Within GGA-PBEsol, a neutral Pt vacancy in VFePtPd (I-4m2) (32-atom cell, from the pure elements) (remark: doubtful) is found to have an energy of formation of 2.81 eV. The (010) surface of NbRu4CuAl4 (Amm2) (8.4 Å film) was studied in MACE-MPA-0 (machine-learned potential), where its γ_surf equals 1.92 J m-2. Aluminum replacing boron in W₂B (tungsten hemiboride) (I4/mcm, no. 140) (1 in 8) was studied in GGA-PBEsol, where its substitutional energy equals 2.25 eV. Within r²SCAN+SOC, a neutral C interstitial in Ca3Ga4Al2 (C2/m) (27-atom cell, from the pure elements) (remark: doubtful: it includes the strain energy of another functional's geometry) is found to have an energy of formation of 1.62 eV.